- substitutional nitrogen (N_O) with additional hydrogen near the a-Al2O3/a-InGaZnO4 heterointerface, d_int = 0.6 Å (in a-InGaZnO4, from interface #2): HSE06 (remark: one site in one model; includes a wider rearrangement of the stack; an unsure charge correction; its depth differs with its charge; the passivant doesn't stay bonded at the defect; not checked against measurements) binding energy (positive if bound) relative to interstitial H 4.7 Å into the amorphous InGaZnO4 (Fermi level at the VBM of amorphous InGaZnO4) -0.67 eV, binding energy (positive if bound) relative to interstitial H 4.7 Å into the amorphous InGaZnO4 (Fermi level at mid-gap of amorphous InGaZnO4) -0.67 eV